Simulation summary

K2Cd (P6/mmm); PBEsol; formation energy: 0.14 eV/atom